Calculated properties

Formula; Case; Functional; Remark; Result
gas-phase proton-transfer reaction HfI₄ + N₂H₄ → Hf(NH₂NH)I₃ + HI; -; PBE0-D3(BJ)//ωB97X-D3(BJ); the same calculation in ωB97M-V missed its lab check on transition metals' reaction enthalpies; reaction enthalpy at 298 K 4.3 kJ/mol
gas-phase reaction IrCp(CO)2 + H2 → IrH(CO)2 + CpH; -; CCSD(T)//PBE0-D3(BJ); not checked against measurements; reaction enthalpy at 298 K 208.0 kJ/mol
gas-phase oxidative addition Ru(tmm)(CO)2 + CH3CH2I → Ru(C2H5)(tmm)I(CO)2; tmm: trimethylenemethane; PW6B95-D3(BJ)//ωB97X-D3(BJ); "the same calculation in ωB97M-V missed its lab check on transition metals' reaction enthalpies; a species has a lower, rearranged form"; reaction enthalpy at 298 K -32.8 kJ/mol
gas-phase reaction CH3CH(CH3)NH2 → CH3CHNH2 + CH3; -; optB88-vdW//PBE0-D3(BJ); -; reaction enthalpy at 298 K 323.7 kJ/mol
the gas-phase protolysis NbF5 + HCl → NbClF4 + HF; -; PBE0-D3(BJ)//ωB97X-D3(BJ); the same calculation in ωB97M-V missed its lab check on transition metals' reaction enthalpies; reaction enthalpy at 298 K 24.7 kJ/mol
formation of RhH(CH₂CHCH₂)(SiHCl₂)(CO)₂ from Rh(CH₂CHCH₂)(CO)₂ and SiH₂Cl₂ by gas-phase oxidative addition; -; ωB97M-V//ωB97X-D3(BJ); "this method missed its lab check on transition metals' reaction enthalpies; a species has a lower, rearranged form"; "reaction enthalpy at 298 K -43.8 kJ/mol; Gibbs energy of reaction at 100 °C and 1 bar 21.6 kJ/mol; Gibbs energy of reaction at 200 °C and 1 bar 39.7 kJ/mol; Gibbs energy of reaction at 300 °C and 1 bar 57.8 kJ/mol; Gibbs energy of reaction at 400 °C and 1 bar 75.7 kJ/mol"
gas-phase silylation Ru(MeCp)2 + SiH4 → Ru(MeCp)(SiH3) + MeCpH; MeCpH: 1-methylcyclopentadiene; r²SCAN-D4//ωB97X-D3(BJ); not checked against measurements; reaction enthalpy at 298 K 283.0 kJ/mol
gas-phase reaction HI → H + I; -; rev-vdW-DF2//PBE0-D3(BJ); not checked against measurements; reaction enthalpy at 298 K 301.2 kJ/mol
gas-phase proton-transfer reaction MoOCl₄ + CH₃OH → MoO(CH₃O)Cl₃ + HCl; -; r²SCAN-D4//ωB97X-D3(BJ); the same calculation in ωB97M-V missed its lab check on transition metals' reaction enthalpies; reaction enthalpy at 298 K -39.5 kJ/mol
the gas-phase reaction W(NEt2)6 + H2O → W(NEt2)5(OH) + HNEt2; -; ωB97M-V//PBE0-D3(BJ); not checked against measurements; "reaction enthalpy at 298 K -81.9 kJ/mol; Gibbs energy of reaction at 298 K and 1 bar -102 kJ/mol; Gibbs energy of reaction at 500 K and 1 bar -116 kJ/mol; Gibbs energy of reaction at 700 K and 1 bar -131 kJ/mol"
gas-phase reaction Al(CH3CH(CH2)CH3)3 → AlH(CH3CH(CH2)CH3)2 + CH3C(CH2)CH3; -; ωB97M(2)//PBE0-D3(BJ); the same calculation in ωB97M-V missed its lab check; reaction enthalpy at 298 K 106.5 kJ/mol
gas-phase reaction MoOCl4 + Si(OSiH3)3 → MoOCl3 + SiCl(OSiH3)3; "second reactant: a molecular model of an E′ centre, which is a threefold Si with an unpaired electron; surface modeled: silica"; PBE0-D3(BJ)//ωB97X-D3(BJ); not checked against measurements; reaction enthalpy at 298 K -289.0 kJ/mol
the gas-phase abstraction NbI5 + H → NbI4 + HI; -; r²SCAN-D4//ωB97X-D3(BJ); the same calculation in ωB97M-V missed its lab check on transition metals' reaction enthalpies; reaction enthalpy at 298 K -156.7 kJ/mol
gas-phase reaction PtF4 → PtF3 + F; -; ωB97M-V//PBE0-D3(BJ); "not checked against measurements; spin-orbit coupling is treated only roughly"; reaction enthalpy at 298 K 269.2 kJ/mol
the gas-phase reaction ZrCl3(OtBu) → ZrCl3(OH) + Me2C=CH2; -; PBE0-D3(BJ); not checked against measurements; "reaction enthalpy at 298 K 90.8 kJ/mol; reaction entropy at 298 K and 1 bar 179 J/(mol K)"
gas-phase reaction Ir(dmap)3 + H2O → Ir(OH)(dmap)2 + Hdmap; dmap: 1-dimethylamino-2-propoxo; r²SCAN-D4//PBE0-D3(BJ); not checked against measurements; reaction enthalpy at 298 K 41.4 kJ/mol
gas-phase reaction MoOCl4 + NH3 → MoOCl3(NH2) + HCl; -; r²SCAN-D4//PBE0-D3(BJ); not checked against measurements; reaction enthalpy at 298 K 30.8 kJ/mol
gas-phase reaction AsH2(tBu) → AsH + isobutane; -; ωB97M(2)//PBE0-D3(BJ); not checked against measurements; reaction enthalpy at 298 K 132.6 kJ/mol
gas-phase reaction Mo((CH3)3CN)2(N(CH3)2)2 → Mo((CH3)3CN)2(N(CH3)2) + N(CH3)2; -; optB88-vdW//PBE0-D3(BJ); not checked against measurements; reaction enthalpy at 298 K 318.3 kJ/mol
gas-phase reaction Si(NMe2)4 + NH3 → Si(NH2)(NMe2)3 + HNMe2; -; ωB97M(2)//PBE0-D3(BJ); not checked against measurements; reaction enthalpy at 298 K 8.4 kJ/mol
gas-phase reaction SiBr4 + NH3 → SiBr3(NH2) + HBr; -; PBE0-D3(BJ); -; "reaction enthalpy at 298 K 16.4 kJ/mol; reaction entropy at 298 K and 1 bar 23 J/(mol K)"
gas-phase reaction (CH3)2NNH2 → CH3NNH2 + CH3; -; ωB97M-V//PBE0-D3(BJ); not checked against measurements; reaction enthalpy at 298 K 266.9 kJ/mol
gas-phase reaction SiI3OCH(CH2N(CH3)2)(CH3) → SiI3OC(CH2)(CH3) + HN(CH3)2; -; rev-vdW-DF2//PBE0-D3(BJ); not checked against measurements; reaction enthalpy at 298 K 72.9 kJ/mol
gas-phase reaction SiHCl3 → SiCl3 + H; -; r²SCAN+rVV10//PBE0-D3(BJ); not checked against measurements; reaction enthalpy at 298 K 363.2 kJ/mol